Crystal & Symmetry & Case & Theory & Remark & Result \\
\hline
WMoRu4Cu2 intermetallic & Amm2 & - & r²SCAN & - & electron-phonon coupling constant λ 0.584; electrons' mean free path at 300 K 2.620 nm \\
gallium aluminum nitride (Ga3Al2N5) & R3m & - & PBEsol & without LO-TO splitting & highest zone-center phonon 806 cm-1 \\
In3GaSbAs3 & Amm2 & under biaxial strain of +2.4% in the (100) plane & r²SCAN & - & lattice constant a 4.269 Å; lattice constant b 8.841 Å; lattice constant c 12.53 Å; density 5.343 g/cm³; mean distance to the nearest neighbour 2.610 Å; shortest distance from In to its first shell of neighbours 2.659 Å \\
silver gold selenide (AgAuSe2) & C2/m & in the AgAuS2 lattice & r²SCAN & - & lowest optical phonon at the zone centre (negative if imaginary) 49.78 cm⁻¹ \\
CaAg2As2 & I4/mmm & - & HSE06 & - & calculated band gap 0.0 eV \\
potassium barium strontium iodide (K2BaSrI6) & C2/m & - & LDA & doubtful: it includes the strain energy of another functional's geometry & energy of mixing from KSrI3 and KBaI3 in the Cmcm structure 0.020 meV/atom \\
BNbO4 & F-43m & +2% biaxial strain in the (001) plane & HSE06 & - & calculated band gap 5.9 eV \\
HfSnS2Te2 & P3m1 & +3% uniaxial deformation along [11-20] & rev-vdW-DF2 & - & calculated band gap 0.0 eV \\
CaSrSTe & R3m & - & optPBE-vdW & - & calculated band gap 1.6 eV \\
RbAsF4 & C2 & - & SevenNet-l3i5+D3(BJ) (machine-learned potential) & - & volume 19 Å³/atom \\
Ta2CrCo & I4/mmm & - & HSE06 & - & magnetic moment 0.3 μB/atom \\
Y4AsBiSb2 & Cmmm & - & HSE06 & - & density of states within about 0.4 eV of the Fermi level 0.105 states/eV per atom; highest zone-centre vibration of the computed cell 193.3 cm⁻¹; energy of mixing from Y4AsSb3 and Y4AsBi3 in the Cmmm structure -6.294 meV/atom \\
Hf4AsSnN2 & P-6m2 & in the Hf4AuSnN2 lattice & WC & - & density of states within about 0.2 eV of the Fermi level 0.402 states/eV per atom \\
Mg4La intermetallic & I4/m & - & PBEsol & - & resistivity times mean free path, ρλ (in the basal plane) 23.26 10⁻¹⁶ Ω m²; resistivity times mean free path, ρλ (along c) 19.75 10⁻¹⁶ Ω m²; Poisson's ratio (Hill average) 0.256; longitudinal speed of sound in a polycrystal 4.625 km/s; transverse speed of sound in a polycrystal 2.650 km/s; elastic Debye temperature 297.4 K \\
lanthanum rhodium aluminum silicide (LaRhAl4Si2) & P4/mmm & in the SrRhAl4Si2 lattice & PBEsol+DMFT & - & calculated band gap 0.0 eV \\
WMnFeAl intermetallic & F-43m & under biaxial strain of +2% in the (001) plane & PBEsol & without LO-TO splitting & highest zone-center phonon 358 cm-1 \\